Calculated properties

r²SCAN-D4/SMD//B3LYP-D4 run on Zr–O bond cleavage in ZrF3-OZr(OH)3 (a cluster model of ZrO2) by H3PO4 in aqueous solution, 3 further explicit waters, etchant at 1 mol/L, a path on which the metal first binds the new group (remark: this method missed its lab check; includes the metal's uptake of water; the metal may hold too few waters; forms with a further bridge, which can be much lower, were left out) finished: Gibbs energy of the reactant complex relative to the separated reactants (25 °C) = -94.1 kJ/mol, Gibbs energy of the first transition state relative to the separated reactants (Zr-O forms, 25 °C) = -76.1 kJ/mol, Gibbs energy of the first intermediate relative to the separated reactants (with the bond whole and a new group other than water on the metal, 25 °C) = -130.4 kJ/mol, Gibbs energy of the second transition state relative to the separated reactants (2 H transfers, 25 °C) = -97.8 kJ/mol, Gibbs energy of the second intermediate relative to the separated reactants (with the bond whole and a new group other than water on the metal, 25 °C) = -128.9 kJ/mol, Gibbs energy of the third transition state relative to the separated reactants (Zr-O forms, 25 °C) = -97.9 kJ/mol
PBE0-D3(BJ)/SMD//B3LYP-D4 run on reaction in water of the HF2⁻ anion with the silicon nitride model compound Si(OH)3-NHSiF3 to break the Si–N bond, 3 further explicit waters, etchant at 1 mol/L, associative path (remark: this method missed its lab check) finished: Gibbs energy of the reactant complex relative to the separated reactants (25 °C) = 1.0 kJ/mol, Gibbs energy of the first transition state relative to the separated reactants (Si-F forms and H transfer, 25 °C) = 75.2 kJ/mol, Gibbs energy of the first intermediate relative to the separated reactants (adduct, 25 °C) = 16.4 kJ/mol, Gibbs energy of the second transition state relative to the separated reactants (2 H transfers, 25 °C) = 27.3 kJ/mol, Gibbs energy of the second intermediate relative to the separated reactants (adduct, 25 °C) = 16.6 kJ/mol, Gibbs energy of the third transition state relative to the separated reactants (2 H transfers, 25 °C) = 44.7 kJ/mol
PBE0-D3(BJ)/SMD//B3LYP-D4 run on Si-Si cleavage by HF2⁻(aq) in SiGe modeled as the SiH(GeH3)(SiH3)-SiH3 cluster, 3 further explicit waters, etchant at 1 mol/L, associative path (remark: this method missed its lab check) finished: Gibbs energy of the reactant complex relative to the separated reactants (25 °C) = 32.2 kJ/mol, Gibbs energy of the first transition state relative to the separated reactants (Si-F forms, 25 °C) = 67.9 kJ/mol, Gibbs energy of the intermediate relative to the separated reactants (adduct, 25 °C) = 62.3 kJ/mol, Gibbs energy of the second transition state relative to the separated reactants (Si-Si breaks and 2 H transfers, 25 °C) = 130.4 kJ/mol, Gibbs energy of the product complex relative to the separated reactants (25 °C) = -13.9 kJ/mol
LC-ωPBE-D3(BJ)/SMD//B3LYP-D4 run on the aqueous cleavage of the Sc-O bond of Sc(OH)F(H2O)-OSc(OH)2(H2O) (a cluster model of Sc2O3) by water, 3 further explicit waters, in pure water, hydrolysis (remark: this method missed its lab check; includes the metal's uptake of water; the metal may hold too few waters; forms with a further bridge, which can be much lower, were left out) finished: Gibbs energy of the reactant complex relative to the separated reactants (25 °C) = -46.8 kJ/mol, Gibbs energy of the transition state relative to the separated reactants (Sc-O breaks, 25 °C) = -4.2 kJ/mol, Gibbs energy of the product complex relative to the separated reactants (25 °C) = -29.8 kJ/mol
r²SCAN-D4/SMD//B3LYP-D4 run on Si-H cleavage by H2O(l) in SiH(SiH3)2-H (cluster model for Si), 1 further explicit water, in pure water, direct path with no adduct (remark: this method missed its lab check) finished: Gibbs energy of the reactant complex relative to the separated reactants (25 °C) = 19.4 kJ/mol, Gibbs energy of the transition state relative to the separated reactants (Si-O forms, Si-H breaks and 2 H transfers, 25 °C) = 143.3 kJ/mol, Gibbs energy of the product complex relative to the separated reactants (25 °C) = -28.0 kJ/mol
r²SCAN-D4/SMD//B3LYP-D4 run on aqueous-phase Si–Cl bond breaking by F⁻ attack on a Si(SiH3)3–Cl cluster representing silicon after halogen etching, 2 further explicit waters, etchant at 1 mol/L, associative path (remark: this method missed its lab check) finished: Gibbs energy of the reactant complex relative to the separated reactants (25 °C) = 27.7 kJ/mol, Gibbs energy of the intermediate relative to the separated reactants (adduct, 25 °C) = -31.7 kJ/mol, Gibbs energy of the product complex relative to the separated reactants (25 °C) = -43.5 kJ/mol
ωB97M-V/SMD//B3LYP-D4 run on Si–O bond cleavage in Si(OSiH3)3-OH (a cluster model of SiO2) by NH3 in aqueous solution, 3 further explicit waters, etchant at 1 mol/L, associative path (remark: this method missed its lab check) finished: Gibbs energy of the reactant complex relative to the separated reactants (25 °C) = 14.8 kJ/mol, Gibbs energy of the first transition state relative to the separated reactants (Si-N forms, 25 °C) = 54.4 kJ/mol, Gibbs energy of the first intermediate relative to the separated reactants (adduct, 25 °C) = 44.8 kJ/mol, Gibbs energy of the second transition state relative to the separated reactants (Si-O forms, 25 °C) = 80.6 kJ/mol, Gibbs energy of the second intermediate relative to the separated reactants (adduct, 25 °C) = 76.3 kJ/mol, Gibbs energy of the third transition state relative to the separated reactants (3 H transfers, 25 °C) = 102.5 kJ/mol
ωB97M-V/C-PCM//B3LYP-D4 run on Si-N hydrolysis in Si(OH)3-NH2 (SiN cluster model, aqueous, ethylenediamine-assisted), 3 further explicit waters, etchant at 1 mol/L, associative path (remark: this method missed its lab check) finished: Gibbs energy of the reactant complex relative to the separated reactants (25 °C) = 12.1 kJ/mol, Gibbs energy of the first transition state relative to the separated reactants (Si-O forms and H transfer, 25 °C) = 42.3 kJ/mol, Gibbs energy of the first intermediate relative to the separated reactants (adduct, 25 °C) = 19.8 kJ/mol, Gibbs energy of the second intermediate relative to the separated reactants (adduct, 25 °C) = -8.0 kJ/mol, Gibbs energy of the third transition state relative to the separated reactants (Si-N breaks, 25 °C) = 6.4 kJ/mol, Gibbs energy of the product complex relative to the separated reactants (25 °C) = -36.4 kJ/mol
DLPNO-CCSD(T)/CBS//B3LYP-D4 plus ωB97M-V/SMD solvation run on aqueous cleavage of the Al-O bond of Al(OH)2(H2O)-OSi(OH)3 (a cluster model of a silicate of Al) by water, 3 further explicit waters, in pure water, hydrolysis (remark: this method missed its lab check; includes the metal's uptake of water; the metal may hold too few waters; forms with a further bridge, which can be much lower, were left out) finished: Gibbs energy of the reactant complex relative to the separated reactants (25 °C) = -8.7 kJ/mol, Gibbs energy of the transition state relative to the separated reactants (Al-O breaks, 25 °C) = 35.2 kJ/mol, Gibbs energy of the product complex relative to the separated reactants (25 °C) = 16.5 kJ/mol
LC-ωPBE-D3(BJ)/SMD//B3LYP-D4 run on Ga–As bond cleavage in Ga(OH)2(H2O)-AsH2 (a cluster model of GaAs) by H3PO4 in aqueous solution, no further explicit waters, etchant at 1 mol/L, a path on which the metal first binds the new group (remark: this method missed its lab check; includes the metal's uptake of water; the metal may hold too few waters) finished: Gibbs energy of the reactant complex relative to the separated reactants (25 °C) = -32.7 kJ/mol, Gibbs energy of the first transition state relative to the separated reactants (Ga-O forms, 25 °C) = 1.4 kJ/mol, Gibbs energy of the first intermediate relative to the separated reactants (with the bond whole and a new group other than water on the metal, 25 °C) = -50.9 kJ/mol, Gibbs energy of the second transition state relative to the separated reactants (3 H transfers, 25 °C) = 6.5 kJ/mol, Gibbs energy of the second intermediate relative to the separated reactants (with the bond whole and a new group other than water on the metal, 25 °C) = -39.9 kJ/mol, Gibbs energy of the product complex relative to the separated reactants (25 °C) = -26.4 kJ/mol
LC-ωPBE-D3(BJ)/SMD//B3LYP-D4 run on aqueous cleavage of the Si-O bond of Si(OH)3-OAl(OH)3⁻ (a cluster model of a silicate of Al) by acid hydrolysis with H3O⁺, 3 further explicit waters, etchant at 1 mol/L, associative path (remark: this method missed its lab check; includes the metal's uptake of water; the metal may hold too few waters; forms with a further bridge, which can be much lower, were left out) finished: Gibbs energy of the reactant complex relative to the separated reactants (25 °C) = -19.3 kJ/mol, Gibbs energy of the first intermediate relative to the separated reactants (adduct, 25 °C) = 51.0 kJ/mol, Gibbs energy of the second transition state relative to the separated reactants (2 H transfers, 25 °C) = 62.6 kJ/mol, Gibbs energy of the second intermediate relative to the separated reactants (adduct, 25 °C) = 52.1 kJ/mol, Gibbs energy of the product complex relative to the separated reactants (25 °C) = 8.7 kJ/mol
ωB97M-V/SMD//B3LYP-D4 run on aqueous reaction of water with the SiO2 model cluster SiF3-OSiH3 that breaks the Si–O bond, 3 further explicit waters, in pure water, associative path (remark: this method missed its lab check) finished: Gibbs energy of the reactant complex relative to the separated reactants (25 °C) = 20.3 kJ/mol, Gibbs energy of the first transition state relative to the separated reactants (Si-O forms, 25 °C) = 27.6 kJ/mol, Gibbs energy of the first intermediate relative to the separated reactants (adduct, 25 °C) = 10.8 kJ/mol, Gibbs energy of the second intermediate relative to the separated reactants (adduct, 25 °C) = 6.4 kJ/mol, Gibbs energy of the third transition state relative to the separated reactants (Si-O breaks and H transfer, 25 °C) = 28.0 kJ/mol, Gibbs energy of the product complex relative to the separated reactants (25 °C) = 17.4 kJ/mol